Calculated properties

We ran PBEsol on F randomly substituted for C in cubic TaC (space group No. 225) (2.9 defects per 100 lattice sites, i.e. 6% of the C sublattice) and found that its typical distance from F to the nearest F is 4.60 Å, its typical distance from F to the nearest C is 3.02 Å, its typical distance from F to the nearest Ta is 2.29 Å, its typical distance from C to the nearest C is 3.12 Å, its typical distance from C to the nearest Ta is 2.20 Å and its typical distance from Ta to the nearest Ta is 3.02 Å.